Q: What does hybrid DFT (HSE06) give for Al on the C site in 4H-carborundum (on the quasi-cubic site of C, net spin 1 μB at charge +4 and 2 μB at charge +3) (remark: it has rearranged away from the named sites; the spin is unsure; one vibration describes it poorly; such barriers missed their lab check, and real ones can be far lower)?
A: The Marcus activation energy for electron capture by the defect in charge state +4 is 0.90 eV, the classical thermal barrier for hole capture from the 1D configuration-coordinate model, starting charge state +3 is 0.23 eV and the Marcus barrier for hole capture in charge state +3 is 0.09 eV.

Q: What does HISS give for the Lu–Lu complex (Lu_Hf–Lu_Hf) in m-hafnium(IV) oxide (net spin 0 μB at charge 0 and 1 μB at charge -1, in a metastable form at charge -1) (remark: one charge is never the lowest (negative U); the carrier changes its orbital on the way; one vibration describes it poorly; the host also self-traps holes; from an extrapolated curve; such barriers missed their lab check, and real ones can be far lower)?
A: The Marcus barrier for hole capture in charge state -1 is 0.28 eV.